| Compound | Space group | Case | Functional | Remark | E − E(P-4m2 ordering) [meV atom⁻¹] |
|---|---|---|---|---|---|
| cubic Al1 Ga1 P2 | F-43m, #216 | - | GFN1-xTB (tight binding) | - | 3.881 |
| cubic Al1 Ga1 N2 | F-43m, #216 | - | PBE+D3(BJ) | doubtful: it includes the strain energy of another functional's geometry | 6.787 |
| tetragonal Ge3 Sn1 | P-4m2, #115 | ordered, space group Pmm2 | PET-OMat-S (machine-learned potential) | - | -0.149 |
| monoclinic Hf1 O8 Zr3 | C2/c, #15 | - | r²SCAN | doubtful: it includes the strain energy of another functional's geometry | -0.396 |
| tetragonal Ge4 Si3 Sn1 | I-42m, #121 | - | PBE | - | -6.119 |
| cubic As1 Ga2 P1 | F-43m, #216 | - | PET-OMAD-S (machine-learned potential) | - | 1.690 |
| tetragonal Ga3 In1 Sb4 | I-42m, #121 | ordered, space group I-42m | PBEsol | - | -1.845 |
| MgZnO2 | R3m | - | PBEsol | - | 2.163 |
| cubic Ga1 In1 Sb2 | F-43m, #216 | - | PBE+D3 | - | 6.078 |
| CuPt-ordered InAlP2 | - | - | LDA | doubtful: it includes the strain energy of another functional's geometry | 13.56 |
| monoclinic Cd1 N2 Rb1 Y1 | Pm, #6 | - | PET-MAD-S 1.6 (machine-learned potential) | - | 46.35 |
| orthorhombic Cd1 Hg1 Te2 | Ima2, #46 | - | MACE-MPA-0 (machine-learned potential) | - | -0.601 |
| cubic Cd2 S1 Se1 | F-43m, #216 | - | Stillinger-Weber (force field) | - | 1.668 |
| monoclinic Hf3 O8 Zr1 | C2/c, #15 | - | HSE03 | doubtful: it includes the strain energy of another functional's geometry | 0.623 |
| CuPt-ordered AlGaAs2 | R3m | - | PBEsol | - | -1.011 |
| orthorhombic Al1 In1 Sb2 | Ima2, #46 | - | PBE | - | 3.924 |
| orthorhombic Al1 As1 Ga1 P1 | I212121, #24 | - | PBE | doubtful: it includes the strain energy of another functional's geometry | 0.651 |
| rhombohedral Al2 P1 Sb1 | R3m, #160 | - | RPBE | doubtful: it includes the strain energy of another functional's geometry | 13.59 |
| cubic Cd1 S2 Zn1 | F-43m, #216 | - | PBEsol | doubtful: it includes the strain energy of another functional's geometry | 15.27 |
| rhombohedral Mg2 S1 Se1 | R3m, #160 | - | HSE06 | doubtful: it includes the strain energy of another functional's geometry | 2.314 |
| tetragonal Co3 Mn3 N2 Ni2 | P4mm, #99 | - | PBEsol | doubtful | 17.47 |
| tetragonal Ag2 K3 O2 Rb3 | P4mm, #99 | - | PBE+D4 | - | -0.800 |
| orthorhombic S1 Se1 Zn2 | Ima2, #46 | - | Stillinger-Weber (force field) | - | 1.190 |
| orthorhombic Al1 Ga1 Sb2 | Ima2, #46 | - | PBE | - | -0.386 |